First-principles data

- NaLiPdO$_{2}$ (#44): r2SCAN meta-GGA E(VB) − E(VB−1) 1.23 eV
- Ce$_{2}$BiI$_{2}$ (#166): r2SCAN+rVV10 electronic density of states N(E$_{F}$) with SO coupling 0.83 per eV per atom
- MgZnIn (#194): r2SCAN meta-GGA zinc electric field gradient (V$_{zz}$) 0.25 ×10²¹ V/m², η of the EFG at Zn 0.00, magnitude of the Zn quadrupole coupling constant 0.733 MHz, highest NQR transition frequency for Zn 0.220 MHz, indium electric field gradient (V$_{zz}$) 14.1 ×10²¹ V/m², η of the EFG at In 0.00
- NaCa$_{2}$ReO$_{6}$ (#14): HSE06 hybrid DFT calculated smallest valence-to-conduction band separation at the same k-point 3.75 eV, calculated band gap with SOC 3.54 eV, calculated direct gap E$_{g}$,dir with spin-orbit coupling included 3.67 eV